DFT results

We ran DFT-HSE06 on AlVO3 in R-3 and found that its largest atomic moment is 1.50 μB, its magnetisation is 0.00 T and its lead of parallel spins over the best other order is -33.9 meV per magnetic atom.

When the (101) surface of Sc3RuSi3 in Pnma is calculated with DFT-r2SCAN, the surface energy is 1.63 J/m².